We ran r2SCAN on HSE06 geometries on Cu<sub>Zn</sub>-Va<sub>Zn</sub> in B4 zinc(II) oxide (charge 0, spin 3/2, about C1 symmetry, nucleus: Zn with 4 O at 1.94 to 2.01 Å, 3.18 Å from the atom with the most spin) (remark: another electronic state than HSE06's; sensitive to the k-mesh; the isotropic part lacks core polarization) and found that its isotropic hyperfine coupling constant of ⁶⁷Zn is -6.82 MHz and its ⁶⁷Zn anisotropic hyperfine constant b (A∥ = a + 2b) is 1.02 MHz.
When F<sub>O</sub>-F<sub>i</sub> in InGaZnO<sub>4</sub> (IGZO) (P2/m) (Ga and Zn ordered in rows, charge +2, spin 1, on the O site with 2 Ga and 2 Zn at a mean 1.99 Å, about C1 symmetry, nucleus: Zn with 5 O at 1.96 to 2.13 Å, 5.05 Å from the atom with the most spin) is calculated with DD-PBE0 on HSE06 geometries (remark: the defect's images may have set the spin's place; the isotropic part lacks core polarization), the isotropic hyperfine coupling constant of ⁶⁷Zn is -13.8 MHz and the ⁶⁷Zn anisotropic hyperfine constant b (A∥ = a + 2b) is 0.69 MHz.